DFT results

- Na5HCl4 [I4/mmm]: DFT (PBEsol) elastic constant C13 11.08 GPa, elastic constant C33 52.21 GPa, elastic constant C44 12.65 GPa, Poisson's ratio (Hill average) 0.244, longitudinal speed of sound in a polycrystal 4.716 km/s, transverse speed of sound in a polycrystal 2.746 km/s
- tetragonal TaHfVO<sub>6</sub> [No. 102]: DFT (PBEsol) elastic constant C13 159.8 GPa, elastic constant C33 404.2 GPa, elastic constant C44 93.35 GPa, largest spin moment on one atom 1.526 μB, Poisson's ratio (Hill average) 0.310, longitudinal speed of sound in a polycrystal 6.582 km/s
- rhombohedral TiLu<sub>2</sub>MgO<sub>6</sub> [No. 148]: DFT (PBEsol) elastic constant C13 47.26 GPa, elastic constant C33 175.7 GPa, elastic constant C44 66.84 GPa, Poisson's ratio (Hill average) 0.244, longitudinal speed of sound in a polycrystal 5.456 km/s, transverse speed of sound in a polycrystal 3.175 km/s
- trigonal Sn<sub>2</sub>BaTe<sub>3</sub> [No. 164]: DFT (PBEsol) elastic constant C13 33.43 GPa, elastic constant C33 63.36 GPa, elastic constant C44 38.89 GPa, Poisson's ratio (Hill average) 0.262, longitudinal speed of sound in a polycrystal 3.439 km/s, transverse speed of sound in a polycrystal 1.954 km/s
- tetragonal AlCd<sub>2</sub>AgSe<sub>4</sub> [No. 121]: DFT (PBEsol) elastic constant C13 49.60 GPa, elastic constant C33 67.08 GPa, elastic constant C44 23.28 GPa, Poisson's ratio (Hill average) 0.364, longitudinal speed of sound in a polycrystal 3.826 km/s, transverse speed of sound in a polycrystal 1.767 km/s
- trigonal Co<sub>2</sub>Rh<sub>3</sub>Ru [No. 156]: DFT (PBEsol) elastic constant C13 171.9 GPa, elastic constant C33 473.7 GPa, elastic constant C44 95.77 GPa, largest spin moment on one atom 1.734 μB, Poisson's ratio (Hill average) 0.300, longitudinal speed of sound in a polycrystal 6.199 km/s
- tetragonal GaZn<sub>2</sub>AgS<sub>4</sub> [No. 121]: DFT (PBEsol) elastic constant C13 64.45 GPa, elastic constant C33 97.13 GPa, elastic constant C44 38.63 GPa, Poisson's ratio (Hill average) 0.334, longitudinal speed of sound in a polycrystal 5.025 km/s, transverse speed of sound in a polycrystal 2.507 km/s
- tetragonal PtMn<sub>2</sub>Cr [No. 123]: DFT (r2SCAN) (remark: doubtful) elastic constant C13 106.2 GPa, elastic constant C33 214.3 GPa, elastic constant C44 109.0 GPa, largest spin moment on one atom 3.803 μB, Poisson's ratio (Hill average) 0.241
- trigonal Cu<sub>2</sub>Ni<sub>3</sub>Co [No. 164]: DFT (PBEsol) elastic constant C13 118.4 GPa, elastic constant C33 374.3 GPa, elastic constant C44 75.53 GPa, largest spin moment on one atom 1.700 μB, Poisson's ratio (Hill average) 0.309, longitudinal speed of sound in a polycrystal 5.896 km/s
- Zr3Fe2Rh [P4/mmm]: DFT (PBEsol) elastic constant C13 125.2 GPa, elastic constant C33 255.1 GPa, elastic constant C44 41.06 GPa, largest spin moment on one atom 0.782 μB, Poisson's ratio (Hill average) 0.359, longitudinal speed of sound in a polycrystal 5.290 km/s
- hexagonal AlInLa [No. 187]: DFT (PBEsol) elastic constant C13 49.20 GPa, elastic constant C33 63.20 GPa, elastic constant C44 59.79 GPa, Poisson's ratio (Hill average) 0.225, longitudinal speed of sound in a polycrystal 4.419 km/s, transverse speed of sound in a polycrystal 2.633 km/s
- hexagonal Fe<sub>3</sub>Mn [No. 194]: DFT (PBEsol) (remark: doubtful) elastic constant C13 82.62 GPa, elastic constant C33 511.5 GPa, elastic constant C44 177.9 GPa, largest spin moment on one atom 1.084 μB, Poisson's ratio (Hill average) 0.196, longitudinal speed of sound in a polycrystal 7.293 km/s
- BaRh2Sb [R-3m]: DFT (PBEsol) elastic constant C13 30.77 GPa, elastic constant C33 90.54 GPa, elastic constant C44 11.80 GPa, Poisson's ratio (Hill average) 0.332, longitudinal speed of sound in a polycrystal 3.598 km/s, transverse speed of sound in a polycrystal 1.804 km/s
- rhombohedral GaLa<sub>2</sub>Te [No. 166]: DFT (PBEsol) elastic constant C13 47.89 GPa, elastic constant C33 82.47 GPa, elastic constant C44 45.91 GPa, Poisson's ratio (Hill average) 0.326, longitudinal speed of sound in a polycrystal 3.650 km/s, transverse speed of sound in a polycrystal 1.856 km/s
- tetragonal IrRb<sub>3</sub>O<sub>4</sub> [No. 139]: DFT (PBEsol) elastic constant C13 16.01 GPa, elastic constant C33 39.91 GPa, elastic constant C44 10.93 GPa, largest spin moment on one atom 0.747 μB, Poisson's ratio (Hill average) 0.282
- tetragonal Co<sub>2</sub>RuTa [No. 139]: DFT (PBEsol) elastic constant C13 193.7 GPa, elastic constant C33 427.9 GPa, elastic constant C44 185.5 GPa, Poisson's ratio (Hill average) 0.279, longitudinal speed of sound in a polycrystal 5.988 km/s, transverse speed of sound in a polycrystal 3.313 km/s
- VPdAu [I4mm]: DFT (PBEsol) elastic constant C13 161.8 GPa, elastic constant C33 270.9 GPa, elastic constant C44 93.18 GPa, Poisson's ratio (Hill average) 0.334, longitudinal speed of sound in a polycrystal 4.745 km/s, transverse speed of sound in a polycrystal 2.370 km/s
- tetragonal ZnCoHf<sub>4</sub> [No. 123]: DFT (PBEsol) elastic constant C13 103.6 GPa, elastic constant C33 157.3 GPa, elastic constant C44 72.71 GPa, largest spin moment on one atom 0.357 μB, Poisson's ratio (Hill average) 0.308, longitudinal speed of sound in a polycrystal 4.013 km/s
- Li2BrI [I-42d]: DFT-LDA elastic constant C13 17.80 GPa, elastic constant C33 24.47 GPa, elastic constant C44 7.43 GPa, Poisson's ratio (Hill average) 0.381, longitudinal speed of sound in a polycrystal 2.797 km/s, transverse speed of sound in a polycrystal 1.225 km/s
- tetragonal AlFeLa<sub>2</sub>C [No. 123]: DFT (r2SCAN) elastic constant C13 16.55 GPa, elastic constant C33 122.0 GPa, elastic constant C44 37.90 GPa, largest spin moment on one atom 2.047 μB, Poisson's ratio (Hill average) 0.244, longitudinal speed of sound in a polycrystal 4.295 km/s
- tetragonal Ni<sub>3</sub>PdPtFe<sub>5</sub> [No. 99]: DFT (PBEsol) elastic constant C13 166.1 GPa, elastic constant C33 309.6 GPa, elastic constant C44 132.5 GPa, largest spin moment on one atom 2.790 μB, Poisson's ratio (Hill average) 0.293, longitudinal speed of sound in a polycrystal 5.766 km/s
- tetragonal ZnNbTi<sub>2</sub> [No. 139]: DFT (PBEsol) elastic constant C13 103.1 GPa, elastic constant C33 188.3 GPa, elastic constant C44 54.63 GPa, Poisson's ratio (Hill average) 0.337, longitudinal speed of sound in a polycrystal 5.517 km/s, transverse speed of sound in a polycrystal 2.736 km/s
- SnZnSe2 [P63mc]: rVV10 elastic constant C13 12.54 GPa, elastic constant C33 35.85 GPa, elastic constant C44 5.00 GPa, Poisson's ratio (Hill average) 0.320
- tetragonal AlGa<sub>4</sub>P<sub>4</sub>As [No. 119]: DFT (PBEsol) elastic constant C13 59.13 GPa, elastic constant C33 127.2 GPa, elastic constant C44 62.52 GPa, Poisson's ratio (Hill average) 0.249, Vickers hardness (empirical estimate) 7.457 GPa, longitudinal speed of sound in a polycrystal 6.041 km/s